Calculations on MoTa₃ [Immm, no. 71] with DFT-HSE06 yield an enthalpy of formation of -0.13 eV/atom.
Calculations on Ti₃W₅ [Pm, no. 6] with TPSS (remark: doubtful: it includes the strain energy of another functional's geometry) yield an enthalpy of formation of 0.07 eV/atom.
Calculations on Al₂La₂Se₃S [Cm, no. 8] with PET-OMat-S+D3(BJ) (machine-learned potential) yield an enthalpy of formation of -1.44 eV/atom.
With r2SCAN+D3(BJ)-ATM, we obtain for RbIF6 [R-3m] an enthalpy of formation of -2.09 eV/atom.
Calculations on Cu₅Si [Cmmm, no. 65] with PBEsol+D3(BJ) (remark: doubtful: it includes the strain energy of another functional's geometry) yield an enthalpy of formation of -0.09 eV/atom.
With DFT-r2SCAN, we obtain for In₂AlIr₃Ru₃Zr₃ [Imm2, no. 44] an enthalpy of formation of -0.77 eV/atom.
Calculations on PdMgBa₂ [R3m, no. 160] with SCAN yield an enthalpy of formation of -0.40 eV/atom.
With rVV10, we obtain for Ni2CrS4 [I-42m] an enthalpy of formation of -0.58 eV/atom.
Calculations on Pd₂Ti [Immm, no. 71] with DFT-PBEsol yield an enthalpy of formation of -0.64 eV/atom.
With PET-OMat-S (machine-learned potential), we obtain for GaAu₂AgBa [I4̄m2, no. 119] an enthalpy of formation of -0.48 eV/atom.
With SOGGA11, we obtain for AlScCO [R3̄m, no. 166] an enthalpy of formation of -1.70 eV/atom.
Calculations on BiAgSCl₂ [Cmcm, no. 63] with DFT (LDA) yield an enthalpy of formation of -0.76 eV/atom.
Calculations on V₃Zr [Fm3̄m, no. 225] with OFR2 yield an enthalpy of formation of 0.21 eV/atom.
Calculations on PbAlBHfSe₆ [R3, no. 146] with DFT-HSE06 yield an enthalpy of formation of -0.73 eV/atom.
Calculations on Na2LiRhH6 [Fm-3m] with DFT-PBEsol yield an enthalpy of formation of -0.40 eV/atom.
Calculations on CdRhHf₄ [P4/mmm, no. 123] with DFT-HSE06 yield an enthalpy of formation of -0.43 eV/atom.
With RPA@r2SCAN, we obtain for PtPdRhZr [Pmmm, no. 47] an enthalpy of formation of -0.90 eV/atom.
Calculations on LaHgHfBi3 [P21/m] with DFT-r2SCAN yield an enthalpy of formation of -0.48 eV/atom.
Calculations on CuTaHf [P4/nmm, no. 129] with vdW-DF2 yield an enthalpy of formation of 0.04 eV/atom.
With vdW-DF2, we obtain for TiSi₂S₆ [P3̄1m, no. 162] an enthalpy of formation of -0.82 eV/atom.
With rev-vdW-DF2, we obtain for Mg₄PbTe₂Se₃ [Cm, no. 8] (remark: doubtful: it includes the strain energy of another functional's geometry) an enthalpy of formation of -0.92 eV/atom.
With AM05, we obtain for VZr₂C₂N [P3̄m1, no. 164] (remark: doubtful: it includes the strain energy of another functional's geometry) an enthalpy of formation of -1.06 eV/atom.
Calculations on CaBa₃SbTe₂Cl [Immm, no. 71] with PET-MAD-S 1.6 (machine-learned potential) yield an enthalpy of formation of -1.96 eV/atom.
Calculations on AlTa₂C MAX phase with OFR2 yield an enthalpy of formation of -0.59 eV/atom.
Calculations on Pd3S [Cmcm] with MACE-MPA-0 (machine-learned potential) yield an enthalpy of formation of -0.21 eV/atom.
Calculations on Zr₆Si₂Al [P6̄2m, no. 189] with DFT-PBEsol yield an enthalpy of formation of -0.57 eV/atom.
With DFT-r2SCAN, we obtain for Hg3S2Se [P31m] an enthalpy of formation of -0.23 eV/atom.
Calculations on Cs3KAu2P2 [Pm] with PET-OMat-S+D3(BJ) (machine-learned potential) yield an enthalpy of formation of -0.45 eV/atom.
With DFT-r2SCAN, we obtain for Rh₂Nb [P6₃/mmc, no. 194] an enthalpy of formation of -0.48 eV/atom.
Calculations on HgV₃ [Pm3̄n, no. 223] with DFT-HSE06 (remark: doubtful) yield an enthalpy of formation of 0.14 eV/atom.
With SCAN, we obtain for Hg2SnGeP4 [I-4] (remark: doubtful: it includes the strain energy of another functional's geometry) an enthalpy of formation of 0.02 eV/atom.
Calculations on MgBaS₂ [Cmcm, no. 63] with DFT-HSE06 yield an enthalpy of formation of -1.91 eV/atom.